rhombohedral Bi$_{2}$Te$_{3}$, H$_{Te}$, occupying the 6c position, with site-to-neighbor distances to 3 Bi and 2 Te averaging 3.36 Å by r²SCAN+rVV10 => nearest-neighbour H–Bi distance, charge state +1 1.90 Å, H off-site displacement, q = +1 1.15 Å, nearest-neighbour H–Bi distance, charge state -3 1.84 Å, H off-site displacement, q = -3 1.49 Å